{"formula": "zircon-type scandium arsenate", "xc": "PBEsol", "formation enthalpy [eV/atom]": -2.33}
{"formula": "HfTaVC2", "sg": "R3m", "xc": "r²SCAN", "formation enthalpy [eV/atom]": -0.69}